Computed values

Q: What does HISS give for a (10-10) film of MgSc2SnO6 (about 9 Å thick (on the ordered crystal's own axes), with In for the outermost Sc)?
A: The IP is 7.05 eV.

Q: What does mBEEF give for the (0 0 1) orthorhombic O₃Pb₂ surface (Pnma) (8.8 Å thick)?
A: The IP is 5.35 eV.